When tetragonal HfZrGe2O8 [I-4m2, No. 119] is calculated with SevenNet-l3i5+D3(BJ) (machine-learned potential), the bulk modulus is 205 GPa.

We ran SevenNet-0 (machine-learned potential) on monoclinic Ga2Al3NP4 [Cm, No. 8] and found that its bulk modulus is 89 GPa.

When tetragonal SrCa2PbO [P4/mmm, No. 123] is calculated with PBEsol, the bulk modulus is 53 GPa.

Experiment gives Nb (Im-3m) a bulk modulus of 168 GPa (bcc). When bcc Nb is calculated with r2SCAN, the bulk modulus is 177 GPa.

When monoclinic Sn2Si3Ge5C10 [C2, No. 5] is calculated with GFN1-xTB (tight binding), the bulk modulus is 176 GPa.

We ran PBEsol on monoclinic Be6TeS5 [Cm, No. 8] and found that its bulk modulus is 88 GPa.

We ran MACE-MPA-0 (machine-learned potential) on CoPt2NiSi2 [R3m] and found that its bulk modulus is 180 GPa.

When tetragonal Cr3MnGaAl [P4mm, No. 99] is calculated with PBEsol, the bulk modulus is 212 GPa.

When tetragonal Hf5Nb3C8 [P4/mmm, No. 123] is calculated with PET-OMat-S (machine-learned potential), the bulk modulus is 251 GPa.

When trigonal Si3Ge2Sn [P3m1, No. 156] is calculated with PBEsol, the bulk modulus is 72 GPa.

When Cu3Ni [Pm-3m] is calculated with PBEsol, the bulk modulus is 184 GPa.

We ran r²SCAN+rVV10 on In4AsP3 [P-43m] and found that its bulk modulus is 67 GPa.

When Mg2TiGeO6 [R3] is calculated with SevenNet-l3i5 (machine-learned potential), the bulk modulus is 165 GPa.

We ran rev-vdW-DF2 on cubic CsRbCd2Br6 [Fm-3m, No. 225] and found that its bulk modulus is 28 GPa.

When monoclinic SnGeSi8C10 [Pm, No. 6] is calculated with PET-MAD-S 1.6 (machine-learned potential), the bulk modulus is 198 GPa.

We ran r²SCAN+D3(BJ) on Sr4Se3S [Pm-3m] and found that its bulk modulus is 49 GPa.